DFT results

When sodium lanthanum disulfide (NaLaS2) [P4/mmm] is calculated with hybrid DFT (HSE06), the ΔEf is -1.97 eV per atom.
When BaKF3 [R3c] is calculated with DFT (r2SCAN), the V/N is 21.8 Å3/atom.
When spinel magnesium thiochromite is calculated with hybrid DFT (HSE06), the Heyd–Scuseria–Ernzerhof (HSE06) energy gap Eg is 2.40 eV.
When Cu2LaAs2 [P-3m1] is calculated with a learned potential, on a structure that the potential relaxed and DFT didn't, the V_MLIP (MLIP-relaxed geometry, not DFT-relaxed) is 20.06 Å3/atom, the MLIP formation energy (MLIP-relaxed structure, no DFT relaxation) is -0.693 eV per atom and the machine-learned force field energy above the hull of competing phases (MLFF-optimised geometry, not optimised by DFT) is 104 meV per atom.
When CoNiF6 [R-3] is calculated with hybrid DFT (HSE06), the ΔEf is -2.02 eV per atom.
When Bi5Mn4Sr [P-6m2] (transition: Curie) is calculated with PBE force theorem, Monte Carlo, the Curie temperature from the magnetic force theorem is 504 K.
We ran DFT (r2SCAN) on edgarbaileyite (Hg6Si2O7) and found that its ΔEf is -1.41 eV per atom.
We ran r2SCAN+rVV10 on MnNa2Te2 [Ibam] and found that its max. atomic moment is 4.20 μ_B, its magnetisation μ0M is 0.00 T and its ferromagnetic stabilization energy relative to the lowest competing magnetic order is -198 meV per magnetic atom.
When Mn4La2Ba2O11 [I4/mmm] (double counting: following, kelvin: 600) is calculated with PBEsol+DMFT at 600 K, paramagnetic, the Eg (DMFT, paramagnetic) is 0.8 eV, the maximum persistent local magnetic moment along one axis in the paramagnetic state (DMFT) is 3.9 μ_B and the max. local √⟨m_z²⟩ (DMFT) is 3.96 μ_B.
As measured, NbBe3 (R-3m) has a density of 4.726 g/cm³ (X-ray density). When NbBe3 [R-3m] is calculated with DFT (r2SCAN), the calculated density is 4.74 g/cm³, the cohesive energy per atom is 4.72 eV per atom and the density of states at the Fermi level is 0.29 per eV per atom.
We ran r2SCAN+rVV10 on Cs3Mo2Cl9 [P-3m1] and found that its max. atomic moment is 1.94 μ_B, its magnetisation μ0M is 0.00 T and its ferromagnetic stabilization energy relative to the lowest competing magnetic order is -56 meV per magnetic atom.
We ran r2SCAN+U on VPuO4 [I4_1/amd] and found that its calculated density is 6.97 g/cm³ and its energy relative to competing phases is 15 meV per atom.